Simulation summary

Formula & Symmetry & Method & Interband contribution to ε$_2$ at 0.5 eV & Interband contribution to ε$_2$ at 0.75 eV & Interband contribution to ε$_2$ at 1 eV & Interband contribution to ε$_2$ at 1.25 eV & Interband contribution to ε$_2$ at 1.5 eV & Interband contribution to ε$_2$ at 2 eV \\
\hline
Ca4AlGe3 & Pmm2 & DFT-r2SCAN & 6.3 & 5.6 & 8.5 & 10 & 12 & 11 \\
Au$_4$Cu$_3$Ni & Pmmm & DFT-r2SCAN & 58 & 29 & 27 & 24 & 19 & 12 \\
Eu2IrGa3 & P63/mmc & DFT-r2SCAN & 59 & 41 & 27 & 26 & 24 & 18 \\
Al$_8$PdY$_2$ & P4/mmm & DFT-r2SCAN & 25 & 18 & 21 & 24 & 27 & 26 \\